Computed values

1. h⁺ in MgO at +0.2% and +2% strain: our DFT code (PBEsol with a tuned U) energy gain upon self-trapping 0.339 eV, hopping activation energy Ea 0.418 eV, optical ionization energy 1.95 eV
2. h⁺ in In2O3 (corundum) at −2% and +1.3% strain: HSE with exact exchange tuned to Koopmans' condition for each design energy gain upon self-trapping 0.328 eV, hopping activation energy Ea 0.161 eV, optical ionization energy 1.50 eV, residual energy after hole removal 0.000 eV
3. h⁺ in Ga2O3 (corundum) at +3% and −1.2% strain: our DFT code (PBEsol+U) energy gain upon self-trapping 1.19 eV, hopping activation energy Ea 0.550 eV, optical ionization energy 3.06 eV
4. excess hole in strained rutile-structured SnO2 (ε = +1.1%, −3%): VASP (tuned hybrid, single points) energy gain upon self-trapping 0.261 eV, hopping activation energy Ea 0.362 eV, optical ionization energy 1.80 eV